First-principles data

formula  space group  theory  Hill shear modulus [GPa]  E<sub>Hill</sub> [GPa]  elastic stiffness c11 [GPa]  elastic stiffness c12 [GPa]  elastic stiffness c13 [GPa]  elastic stiffness c33 [GPa]
Ca<sub>3</sub>STe<sub>2</sub>  No. 139  PET-OMat-S (machine-learned potential)  26.34  64.82  74.00  29.36  16.58  87.85